First-principles data

[LDA on PBEsol geometries] TiAl (P4/mmm), randomly placed Cl atoms on Al sites, 5.9 per 100 lattice sites, or 12% of the Al sites (remark: many defects may have changed form on relaxing): electronic density of states at the Fermi energy, N(EF) = 0.88 states/(eV atom)
[DFT-PBEsol] CuAl2 (I4/mcm), randomly placed Zn atoms on Al sites, 11.9 per 100 lattice sites, or 18% of the Al sites: electronic density of states at the Fermi energy, N(EF) = 0.37 states/(eV atom)
[DFT-r2SCAN] IrSi (Pnma), free-standing 0.83 nm thick (101) film, 12 atomic layers, both faces Ir-terminated and cut 0.21 Å above the next Si layer (remark: magnetic here, unlike the bulk, perhaps spuriously; functionals differ widely on its moments): electronic density of states at the Fermi energy, N(EF) = 0.427 states/(eV atom)
[RPBE on rescaled r2SCAN geometries] zirconium trialuminide (Al3Zr) (I4/mmm, tetragonal), isolated [100] nanowire with a diameter of 0.94 nm, made, D023 structure, 16 atoms per repeat, as Al12Zr4 (remark: its moments gain little, and may vanish with more k-points): electronic density of states at the Fermi energy, N(EF) = 0.930 states/(eV atom)
[r2SCAN on PBEsol geometries] rhodium silicide (RhSi) (Pnma, orthorhombic), randomly located carbon interstitial defects (C_i), 6.0 per 100 lattice sites (remark: the interstitials may not be on their most stable site; a cell changed shape, which a film might not allow): electronic density of states at the Fermi energy, N(EF) = 0.27 states/(eV atom)
[PBEsol + non-self-consistent spin-orbit coupling on rescaled r2SCAN geometries] AuAl2 (Fm-3m), free-standing 0.77 nm diameter [110] nanowire, 11 atoms per repeat, as Al7Au4: electronic density of states at the Fermi energy, N(EF) = 0.590 states/(eV atom)
[LDA on PBEsol geometries] titanium disilicide (TiSi2) (Fddd, orthorhombic), randomly distributed substitutional Al on Si sites, 6.2 per 100 lattice sites, or 9% of the Si sites: electronic density of states at the Fermi energy, N(EF) = 0.44 states/(eV atom)
[PBEsol on rescaled r2SCAN geometries] MoSi2 (I4/mmm), free-standing 1.19 nm thick (101) film, 12 atomic layers, both faces Si-terminated and cut 0.99 Å above the next Mo layer, with 7.4 H atoms/nm² adsorbed in an ordered layer on the top face: DOS(EF) normalised by the number of atoms in the conductor = 0.361 states/(eV atom)
[RPBE on rescaled r2SCAN geometries] OsAl (Pm-3m, cubic), isolated [111] nanowire with a diameter of 0.96 nm, made, 28 atoms per repeat, as Al14Os14 (remark: functionals differ widely on its moments): electronic density of states at the Fermi energy, N(EF) = 0.920 states/(eV atom)
[r2SCAN on PBEsol geometries] scandium trialuminide (Al3Sc) (Pm-3m, cubic), randomly distributed substitutional Ru on Al sites, 5.8 per 100 lattice sites, or 8% of the Al sites: electronic density of states at the Fermi energy, N(EF) = 0.39 states/(eV atom)
[PBEsol on rescaled r2SCAN geometries] Cu3Al (Pmmn, orthorhombic), unsupported (010) film with a thickness of 0.64 nm, made, with the a axis shorter than b, 5 atomic layers, both faces Al/Cu-terminated: electronic density of states at the Fermi energy, N(EF) = 0.485 states/(eV atom)
[LDA on PBEsol geometries] W (Im-3m), randomly placed S atoms on W sites, 6.0 per 100 lattice sites (remark: not fully relaxed): electronic density of states at the Fermi energy, N(EF) = 0.48 states/(eV atom)